Crystal; Symmetry; System; Method; Remark; Result
trimethyl(pyrrolidino)silane adsorbed on diamond(100)-(2×1), with one H on each dimer atom; -; coverage 0.99 per nm², intact; HSE06-D3//r2SCAN+rVV10; not checked against measurements; adsorption energy (negative if bound) -0.65 eV
amorphous InGaZnO4; -; "O atom (bonded to 2 Ga and 1 Zn; 3.42 Å from the defect) at an O vacancy (charge +2; the missing O was bonded to 1 Ga and 2 Zn; nearest metals Zn at 1.9 Å, Ga at 2.1 Å, Zn at 2.6 Å, Zn at 2.8 Å and Zn at 3.3 Å)"; DFT-r2SCAN; "such values missed their lab check; a learned potential made the glass"; "¹⁷O C_Q 4.68 MHz; EFG tensor asymmetry 0.64"
BN; F-43m; interstitial Na at the coherent twin boundary on (111), a rotation twin, charge +1; DFT-r2SCAN; -; "Q_Bader(Na), lowest-energy fault site 0.76 e; nearest-neighbour distance of Na at the lowest-energy site in the fault 1.825 angstrom; QTAIM charge of Na at a site remote from the fault 0.75 e; Na nearest-neighbour distance far from the fault plane 1.786 angstrom"
the reaction MoOBr3* → MoOBr2* + Br* on Mo/N-terminated β-Mo2N(001); -; -; r2SCAN+rVV10//rev-vdW-DF2; this method puts whole depositions too far uphill; reaction energy relative to isolated adsorbed species, without coadsorbate interactions 0.16 eV
amorphous multicomponent oxide with In, Ga and Zn cations in a mole ratio of 3:1:1; -; Zn atom (bonded to 4 O at 1.93 to 2.01 Å), defect-free, quenched sample 2; DFT-r2SCAN; "such values missed their lab check; a learned potential made the glass"; "⁶⁷Zn NMR quadrupolar coupling parameter C_Q 22.0 MHz; EFG tensor asymmetry 0.59"
intermetallic TiAl3; I4/mmm, tetragonal; carbon interstitial migration; r2SCAN+rVV10 on rescaled r2SCAN geometries; not checked against measurements; "migration energy Em within the (001) plane excluding ZPE 2.21 eV; Em in the (001) plane (incl. r2SCAN ZPE) 2.16 eV"
β-Si3N4(0001) slab carrying 6.0 OH and 6.0 NH surface groups per nm²; -; reaction O-H* + Hf(MeCp)2Me(OMe) → O-Hf(MeCp)2(OMe)* + CH4 (Hf(MeCp)2Me(OMe) = methoxo(methyl)bis(methylcyclopentadienyl)hafnium), 1.50 nm² cell; ωB97M-V//r2SCAN+rVV10; "not checked against measurements; the slab has a lower form"; "ΔEr for forming the adsorbed products from the non-interacting reactants -2.68 eV; energy of the separated products relative to the separated reactants -2.49 eV; net reaction energy with reactants and products at infinite separation and the surface annealed -2.62 eV; energy cost of desorbing the volatile by-product 0.19 eV"
Ni_4 adsorbed on the (2×2) O(hcp)/Ru(0001) surface at 0.25 ML O coverage; -; unreacted with the surface; r2SCAN+rVV10; "this method missed its lab check; rests on an intact structure that is metastable against reacting with the surface; the program warned about an electronic state; the slab's magnetism may be an artefact"; energy of the heaped or upright form less the flat-lying form 1.01 eV